Computed values

anatase TiO2 co-doped with 1 Pb and 2 Ta on Ti sites per 16 formula units, lowest arrangement found, stress-free, space group P1; r²SCAN+rVV10 (remark: not checked against measurements); effective coordination number of Ta 5.9; largest displacement of Ta from its ideal site 0.21 Å; mean bond length of Pb 2.417 Å; shortest bond of Pb 2.389 Å; effective coordination number of Pb 6; largest displacement of Pb from its ideal site 0.16 Å
perovskite phase of NaTaO3, (111) film at 0% biaxial strain, space group P21/c; r²SCAN+rVV10 (remark: not checked against measurements; functionals give different space groups); effective coordination number of Ta 6; largest displacement of Ta from its ideal site 0.00 Å; largest displacement of O from its ideal site 0.44 Å